{"formula": "KTiTaO5", "sg": "Pnma", "xc": "r2SCAN", "theoretical electronic band gap [eV]": 3.7}
{"formula": "RuW18S35", "sg": "P3m1", "xc": "vdW-DF3-opt2", "theoretical electronic band gap [eV]": 0.2}
{"formula": "ScIn2GaO6 (scandium indium gallium oxide)", "sg": "R3, rhombohedral", "xc": "r2SCAN", "theoretical electronic band gap [eV]": 3.1}
{"formula": "AgHgZnGaSe4", "sg": "I-4, tetragonal", "xc": "DD-r2SCANH with spin-orbit coupling", "theoretical electronic band gap [eV]": 1.2}
{"formula": "Si2N2Te", "sg": "Cmc21, orthorhombic", "xc": "r2SCAN", "theoretical electronic band gap [eV]": 1.6}
{"formula": "AgHBrF", "sg": "Cmc21", "xc": "HSE06", "theoretical electronic band gap [eV]": 3.0}
{"formula": "BaNbO3 (barium niobium oxide)", "sg": "P63/mmc, hexagonal", "xc": "r2SCAN", "theoretical electronic band gap [eV]": 0.0}
{"formula": "Sr3Ca4Cd4Sb4Te5", "sg": "R-3m, rhombohedral", "xc": "G0W0 with spin-orbit coupling", "theoretical electronic band gap [eV]": 1.2}
{"formula": "Na2Ir2O7 (sodium iridium oxide)", "sg": "I41md, tetragonal", "xc": "r2SCAN", "theoretical electronic band gap [eV]": 0.0}
{"formula": "Hg2CdTe3 (mercury cadmium telluride)", "sg": "Cc, monoclinic", "xc": "HSE06", "theoretical electronic band gap [eV]": 0.5}
{"formula": "scandium orthoaluminate", "sg": "R3c, rhombohedral", "xc": "HSE06 with spin-orbit coupling", "theoretical electronic band gap [eV]": 6.7}
{"formula": "Bi2TeO6", "sg": "P212121, orthorhombic", "xc": "HSEsol", "theoretical electronic band gap [eV]": 3.9}
{"formula": "Lu2Sc2C3", "sg": "I213", "xc": "HSE06", "theoretical electronic band gap [eV]": 1.1}
{"formula": "RbCu2PaS4", "sg": "C2/m", "xc": "HSE06", "theoretical electronic band gap [eV]": 1.9}
{"formula": "dihafnium sulfide", "sg": "P63/mmc, hexagonal", "xc": "HSE06", "theoretical electronic band gap [eV]": 0.0}
{"formula": "W2Ge", "sg": "P4/mmm", "xc": "r2SCAN", "theoretical electronic band gap [eV]": 0.0}